DFT results

A neutral Cr vacancy (4-fold site) in KCr3O8 (P-1) (36-atom cell) was studied in r²SCAN, where its calculated gap between the highest occupied and lowest unoccupied levels equals 0.113 eV.